First-principles data

Ca2ScRuO6 (Fm-3m) was studied in HSEsol (remark: not the ground state), where its volume per atom equals 11.9 Å³ per atom. Sc4CuRu3 (Im-3m) was studied in PBEsol, where its volume per atom equals 16.0 Å³ per atom. Within PET-MAD-S 1.6 (machine-learned potential), CaMg2Hg2 (I4/mmm) is found to have a volume per atom of 24.8 Å³ per atom. MgGeBi2 (I-42d) was studied in B3PW91, where its volume per atom equals 34.5 Å³ per atom. Within r²SCAN+D3(BJ)-ATM, Nb5Al (Cmmm) is found to have a volume per atom of 17.5 Å³ per atom. Au2Sn (Cmc21) was studied in PBEsol, where its volume per atom equals 20.2 Å³ per atom. Within AM05+U, ordered Cd0.5Mg0.5S (R3m) is found to have a volume per atom of 23.9 Å³ per atom. Within HSE06, Ni4PtAl5 (P4/mmm) is found to have a volume per atom of 12.3 Å³ per atom. Sn4TiS4Se6 (P3m1) (external pressure of 4 GPa) was studied in HSE06+D3(BJ), where its volume per atom equals 21.0 Å³ per atom. AgAl4 (I4/mmm) was studied in LDA, where its volume per atom equals 15.7 Å³ per atom. Within r2SCAN, CuTe2S (Cm) is found to have a volume per atom of 24.6 Å³ per atom. Mg4Au4Al3Ga (P-43m) was studied in TM, where its volume per atom equals 19.5 Å³ per atom. Within r2SCAN, Al2PBi (I-42d) (ε_[001] = -1.5%, uniaxial) is found to have a volume per atom of 25.4 Å³ per atom. Pb7Si (P-43m) was studied in PET-OMat-S (machine-learned potential), where its volume per atom equals 40.0 Å³ per atom. Within PBEsol, MgCdPbZnSe4 (I-4) is found to have a volume per atom of 28.2 Å³ per atom. PdMn7 (Fm-3m) (-3% biaxial strain in the (001) plane) was studied in PBEsol (remark: doubtful), where its volume per atom equals 10.8 Å³ per atom. Within r2SCAN, Y2PdZnAl4 (Amm2) is found to have a volume per atom of 18.8 Å³ per atom. Within r2SCAN, MnCo2Ni2 (C2/m) (remark: doubtful) is found to have a volume per atom of 11.3 Å³ per atom. cubic YOH (F-43m) was studied in PBEsol, where its volume per atom equals 12.0 Å³ per atom. Y2Rh4AlGa3 (Amm2) was studied in r²SCAN+rVV10, where its volume per atom equals 17.5 Å³ per atom. Within CHGNet 0.3.0 (machine-learned potential), Ni5Al3 (Cmmm) (ε_biax = +2% in the (010) plane) (remark: doubtful: it relaxed to a cell whose proportions differ from the given one's by over 8%) is found to have a volume per atom of 11.8 Å³ per atom. Within optB86b-vdW, La2AsBi (R-3m) is found to have a volume per atom of 32.4 Å³ per atom. 1:2 ordered perovskite Ba3CaTa2O9 was studied in OFR2, where its volume per atom equals 14.5 Å³ per atom. Within BEEF-vdW, Mg2Pb4S5Se (Pmm2) is found to have a volume per atom of 25.2 Å³ per atom.